{"compound": "MnFeNi4", "space_group": "C2/m", "method": "r2SCAN", "magnetization [T]": 1.56, "spin polarization P at the Fermi energy [%]": -47}